| compound | symmetry | system | theory | remark | result |
|---|---|---|---|---|---|
| interstitial F in a heterostructure of monoclinic HfO2(010) between TiN(001) electrodes carrying 7.5 extra O per square nanometre | - | 0.6 Å from the outermost electrode layer at interface 1, areal density 9.4×10¹³ cm⁻² | PBEsol | one site in one model; includes a wider rearrangement of the stack; only its sign was checked against measurements | electron injection barrier shift (positive = EWF increase) 0.15 eV |
| interstitial H near the SiO2/Si0.75Ge0.25(001) interface, with Si0.75Ge0.25 strained to match Si | - | in Si0.75Ge0.25, 3.9 Å from interface 2, bonds to 2 Si in charge state +1, to 1 Si in charge state -1 | TASK | one site in one model; the same calculation in HSE06 missed its lab check | trap energy ET − EV for the +1/-1 transition, with respect to the Si0.75Ge0.25 valence band 0.36 eV |
| C_Ti in TiSi2(111) (C54 phase, Si-terminated, site depth 1.0 Å) | - | off-site relaxation of C, indices for a cell with a < b < c | RPBE on rescaled rev-vdW-DF2 geometries | the same calculation in rev-vdW-DF2 missed its lab check on pure metals; the clean surface is partly reconstructed | ΔEf(C_Ti) vs. CH4(g) − 2 H2(g) and solid Ti 4.48 eV |
| amorphous hydrogenated carbon (a-C:H) containing 36 at.% hydrogen (C96H54 model) | - | one NO molecule, at the bottleneck of one cell, 21-membered C ring, centered 1.29 Å from the nearest atom of the unperturbed glass, shortest contact O–H 2.07 Å | PBE0-D3(BJ) on r2SCAN+rVV10 geometries | not checked against measurements; the glass is a bond-switching model; the search can miss sites where the gas takes an electron or reacts | Ea for permeation (highest transition state on the easiest route through the glass vs. the free gas) 1.06 eV; activation energy for diffusion, from the most stable site to the top of the easiest path through the glass 1.37 eV |
| ion-pair production in the gas phase (e + CuCl(C2H4) → C2H4⁺ + CuCl⁻ + e) | - | - | r2SCAN-D4//ωB97X-D3(BJ) | not checked against measurements | thermochemical threshold at 0 K 10.65 eV |
| one K atom on suspended single-layer 1H-MoS2 with a pair of neighbouring V_S in the upper face | - | at the energy maximum along the penetration reaction coordinate | r2SCAN+rVV10 | - | z − z_mid, with z_mid the mid-plane of the sheet -0.70 angstrom; Bader partial charge of potassium 0.64 e; Hirshfeld spin population of K, N↑ − N↓ 0.02 μB; total spin moment M_tot 1 μB; shortest potassium–sulfur distance 2.61 angstrom; shortest potassium–molybdenum distance 2.77 angstrom |
| SiFCH3 adsorbed on Si-terminated tetragonal MoSi2(112) | - | - | optB88-vdW//rev-vdW-DF2 | the same calculation in rev-vdW-DF2 missed its lab check | ΔEf [CH4(g)/SiH4(g)/HF(g)/H2(g) reference] -1.60 eV |
| Cl atom loss from gas-phase GaClI2⁻ to give GaI2⁻ | - | - | ωB97M-V//ωB97X-D3(BJ) | not checked against measurements | 0 K dissociation energy 2.85 eV |
| Ru filling a single Ni vacancy 3.8 Å beneath the δ-Ni2Si(100) surface with Ni termination | - | indexed with b < a < c | RPBE on rescaled rev-vdW-DF2 geometries | the same calculation in rev-vdW-DF2 missed its lab check on pure metals; the clean slab may be magnetic | ΔE for host + Ru(s) → host with Ru replacing one Ni + Ni(s, ferromagnetic) 0.34 eV |
| amorphous phase of In-Ga-Zn-O with 1:3:2 cation stoichiometry | - | Ga atom (bonded to 4 O; 3.93 Å from the defect) at an O vacancy holding two H (charge +2; as one H on metal and a hydroxyl; the missing O was bonded to 2 Ga and 1 Zn; nearest metals Ga at 1.7 Å, Zn at 1.9 Å, Ga at 2.5 Å, Ga at 3.1 Å and In at 3.5 Å) | r2SCAN | not checked against measurements; a learned potential made the glass; without the cell's charged background, about 0.2 eV higher per unit of positive charge; with the core hole its sign may differ | initial-state Ga 1s core-level binding energy shift relative to the Ga average in the defect-free film -0.02 eV; defect-induced initial-state shift in the Ga 1s binding energy of the same atom -0.12 eV |
| amorphous In-Ga-Zn oxide (In:Ga:Zn = 4:1:1) | - | H atom (neighbours In at 1.78 Å (which has 5 O); nearest O at 2.70 and 2.72 Å) at an O vacancy holding one H (charge 0; as H on metal; the missing O was bonded to 2 In, 1 Ga and 1 Zn; nearest metals Zn at 2.0 Å, In at 2.3 Å, In at 2.3 Å, Ga at 2.3 Å and Ga at 3.3 Å) | HSE06 on r2SCAN geometries | not checked against measurements; a learned potential made the glass; it may ionize in a larger cell; this form is never the stable one in HSE06 | one-third of the trace of the ¹H hyperfine tensor 20.1 MHz; smallest-magnitude principal value of the ¹H hyperfine tensor 19.1 MHz; ¹H hyperfine interaction along the principal axis of second-strongest coupling 19.4 MHz; ¹H hyperfine interaction along the principal axis of strongest coupling 21.6 MHz |
| PH3(ads) on IrAl(110) with Al/Ir termination | - | - | detailed balance with unit sticking on r2SCAN+rVV10//rev-vdW-DF2 | the same calculation in rev-vdW-DF2 missed its lab check on binding energies | log10(k_des/s⁻¹) at 200 °C -5.2; log10(k_des/s⁻¹) at 300 °C -1.6; log10(k_des/s⁻¹) at 400 °C 0.9 |
| the reaction Rh(CH2CHCHCH2)(Cp)* → Rh(cyclo[CCHCHCHCH])(CH2CHCHCH2)* + H* on Rh(111) | - | - | harmonic transition-state theory on rev-vdW-DF2 | this method missed its lab check on barriers | log10(kf/s⁻¹) at 200 °C 8.0; log10(kf/s⁻¹) at 300 °C 8.8; log10(kf/s⁻¹) at 400 °C 9.4; 300 °C reverse rate constant per site at unit coverages, log10(k/s⁻¹) 0.9; reactive sticking coefficient at 300 °C (log10) 0.0 |
| ion-pair production in the gas phase (e + HfH3(SH) → HfH3⁺ + SH⁻ + e) | - | - | ωB97M-V//ωB97X-D3(BJ) | not checked against measurements | thermochemical threshold at 0 K 9.37 eV |
| α-quartz SiO2(0001) with 9.7 Q2 silanols (OH groups) per nm² | - | etch step (*O)2Si(OH)2 + HF(g) + H2O(g) → (*O)SiF(OH)2 + *OH + H2O(g) (HF breaking the Si-O back bond, with H2O as the proton's relay), 1.44 nm² supercell | RPBE//r2SCAN+rVV10 | r2SCAN+rVV10 missed its lab check on barriers; a better way to the gas may need less | overall barrier height with desorption, max(Ej − Ei) for state j after state i 1.98 eV |
| gas-phase dissociative ionization e⁻ + Mg(NEt2)(OH) → Mg(NEt2) + OH⁺ + 2 e⁻ | - | - | PBE0-D3(BJ)//ωB97X-D3(BJ) | not checked against measurements | thermochemical threshold at 0 K 17.43 eV |
| SiPh(OMe)3 adsorbed on bare Cu(111) | - | non-dissociative adsorption, θ = 0.67 nm⁻² | rev-vdW-DF2 | the same calculation in r2SCAN+rVV10 missed its lab check | adsorbate binding energy Eb (more negative = stronger binding) -1.06 eV |
| Al0.75Sc0.25N in the flat-layer P6_3/mmc-type hexagonal structure (planarity imposed), 16.7% of cation sites occupied by Ga | - | -2% biaxial strain relative to the wurtzite phase's (0001) plane, one Al28Sc12Ga8N48 SQS cell | LDA | not checked against measurements | lattice constant a 3.143 angstrom; unit-cell parameter c 4.606 angstrom |
| otherwise clean Si(001)-2×1, strained by −3.0% in its plane | - | reaction BH2* → BH* + H* (decomposition of an adsorbed fragment; the group's H moves to a surface Si atom that is three or more bonds from its site, and its B atom bonds to a surface Si atom that is two bonds from its site) at the two atoms of one dimer (Si-BH2 and Si-H), 2.22 nm² cell | RPBE//r2SCAN+rVV10 | not checked against measurements; a state with two lone dangling bonds may have a lower, spin-polarized form; the surface rearranged as it relaxed | net energy change on reaction, ΔE -0.13 eV |
| clean (100) surface of TiN | - | C atom (bonded to 3 H and N; one of 6 alike) of intact adsorbed HfCp(NMe2)3, coverage 0.86 × 10¹⁴ cm⁻² | RPBE ΔSCF on r2SCAN+rVV10 geometries | not checked against measurements; the hole is probably overscreened in this small cell | work-function-corrected C 1s BE shift (adsorbate-free surface Φ added) relative to C coordinated to 3 H and one N in tris(dimethylamino)cyclopentadienylhafnium vapor -1.97 eV |
| ferroelectric orthorhombic (Pca2_1) Hf0.5Zr0.5O2(001) sandwiched between short-circuited W(001) electrodes | - | 8-cation-layer monodomain ordered-alloy film, abrupt interfaces, body-centered cubic tungsten strained to match, cubic fluorite as the polarization reference | r2SCAN+rVV10 | the same calculation in HSE06 missed its lab check; the electrode is strained by up to 5.2% | n-type Schottky barrier with polarisation pointing away from the interface 1.42 eV; electron barrier height for polarization directed toward the interface 1.62 eV; hole Schottky barrier height with polarization pointing away from the interface 3.18 eV; p-type SBH (polarization into the interface) 2.98 eV |
| the gas-phase ion-pair formation e⁻ + LaCl2(NCO) → LaCl(NCO)⁺ + Cl⁻ + e⁻ | - | - | B2GP-PLYP-D3(BJ)//ωB97X-D3(BJ) | not checked against measurements | thermochemical threshold at 0 K 7.59 eV |
| MoI⁺ formation from gas-phase MoI2 (e⁻ + MoI2 → MoI⁺ + I + 2e⁻) | - | - | CCSD(T)//ωB97X-D3(BJ) | not checked against measurements; includes a large, rough spin-orbit shift | thermochemical threshold at 0 K 10.32 eV |
| tetragonal P42/nmc phase of ZrO2 with Gd (6.25% of cation sites) and Ge (3.12% of cation sites), charge-balanced by vacancies on 1.56% of the O sublattice | - | cell and ions relaxed to zero stress, single Zr29Gd2GeO63 SQS cell | PBEsol | the same calculation in r2SCAN+rVV10 missed its lab check | average clamped static dielectric constant 37.0; lowest eigenvalue of the clamped static dielectric tensor 23.5; median principal value of the static relative permittivity tensor, constant strain 41.3; largest eigenvalue of the static dielectric tensor at fixed strain 46.1 |
| a-InGaZnO4 (cooling rate 3 K/ps) | - | O atom (bonded to 1 In, 1 Ga and 1 Zn at 1.85 to 2.09 Å), no defects, quench #1 | LAK on r2SCAN geometries | such values missed their lab check; a learned potential made the glass | C_Q(¹⁷O) 5.04 MHz |
| gas-phase dissociative electron attachment e⁻ + Se(vinyl)Cl → Se(vinyl)⁻ + Cl | - | - | B2GP-PLYP-D3(BJ)//ωB97X-D3(BJ) | not checked against measurements | thermochemical threshold at 0 K 0.44 eV |
| gas-phase fragmentation of XeF3⁺ to F⁺ and neutral XeF2 | - | - | ωB97M-V//ωB97X-D3(BJ) | not checked against measurements | 0 K dissociation energy 6.81 eV |
| Cd-substituted ZnO (P63mc, Zn-site dopant fraction 6.25%, dopant concentration 2.6×10²¹ cm⁻³) | - | periodically doped with neutral impurities, r2SCAN cell parameters from before doping, excluding SOC | HSE06 on r2SCAN geometries | this method missed its lab check | calculated doping-induced band gap change between the host-like band edges -0.141 eV |
| lone bismuth atom on a free-standing one-layer 1T-PtS2 membrane with one missing S atom in the top face | - | - | rev-vdW-DF2 on r2SCAN+rVV10 geometries | the same calculation in r2SCAN+rVV10 missed its lab check; may not be converged | binding energy at the most stable site, relative to the free atom (positive = bound) 3.23 eV; ETS (through-sheet penetration, free atom = 0) -0.39 eV; ΔE at the most stable site, relative to an adatom on the defect-free sheet -2.26 eV; energy difference between the penetration transition state and an adatom on the pristine sheet, positive if the transition state is higher 0.58 eV |
| SiC | P63mc, #186 | glide on (10-10) with slip vector 1/3[-12-10], slip plane in the smaller of the interplanar spacings, 0.89 Å | r2SCAN | not checked against measurements | γ_usf with in-plane atomic positions held fixed and relaxation along the plane normal 4443 mJ/m²; fractional slip displacement at the energy maximum, relaxed only along the plane normal 0.5; maximum restoring stress, relaxation along the plane normal only 68.99 GPa |
| CH3N(C)CH2CCH(ads) on Ni(111) | - | - | optB88-vdW//rev-vdW-DF2 | the same calculation in rev-vdW-DF2 missed its lab check | E_f [CH4(g)/NH3(g)/H2(g) reference] 4.89 eV |
| isolated C⁰–Ga⁰ atom pair | - | lowest state found, E(AB) − E(A) − E(B) | scalar-relativistic r2SCAN | not checked against measurements | pair potential V(r) at r = 1.5 Å -0.328 eV; pair potential V(r) at r = 1.6 Å -1.808 eV |